DFT results

In₃P₂As (space group P3m1, No. 156) was studied in DFT (PBEsol), where its density equals 5.063 g/cm³, its mean distance to the nearest neighbour equals 2.560 Å, its lattice constant a equals 4.206 Å, its lattice constant c equals 10.31 Å and its mean distance from the In site to its 4 nearest neighbours equals 2.576 Å.
Within DFT (PBEsol), ScFeO3 (space group R3c) is found to have a formation energy of -2.4 eV per atom.
When unstrained CsCl (Pm-3m) is measured, the band gap is 8.4 eV (approximate, exciton absorption not clearly separated, optical absorption). Within GW (G₀W₀@PBE), rock-salt cesium chloride (under uniaxial strain of +1% in the [110] direction) is found to have a theoretical band gap of 7.5 eV.
Within HSE06 hybrid DFT, a 2D sheet of GaIn₅Te₄Se₂ (isotropic in-plane strain of +3%) is found to have an ionization potential of 5.9 eV.